First-principles data

a single Ag adatom on Mo(110) was studied in r2SCAN+rVV10, where its d$_{min}$(adatom–Mo) at the saddle point of the lowest-energy hopping path equals 2.70 Å, its adatom height at the transition state of the easiest hop, relative to the clean surface's outermost atom equals 2.29 Å, its q$_{Bader}$ at the saddle point of the easiest hop equals -0.21 e and its adatom local spin magnetic moment, magnitude, by Hirshfeld analysis at the saddle of the minimum-barrier hop equals 0.00 μB.